Simulation summary

| crystal | case | functional | remark | initial-state part of the S 2p3/2 shift (relative to S bonded to 3 O and C in gaseous MeSO3H) [eV] |
|---|---|---|---|---|
| bare Cu2O(111) | S atom (in CH3O3S; bonded to 3 O and C; accepting an H bond from O) of reacted MeSO3H (split into CH3O3S (on Cu) and H (on O)), coverage 0.81 per nm² | r2SCAN ΔSCF on r2SCAN+rVV10 geometries | not checked against measurements; another termination may be more stable; the surface is metastable, as it has a lower form; includes a rearrangement of the slab; other products may be lower | 0.17 |